DFT results

According to PET-OMat-S (machine-learned potential), Cu2Al3 intermetallic (I4/mmm, no. 139) has a volume of 14.1 Å³ per atom.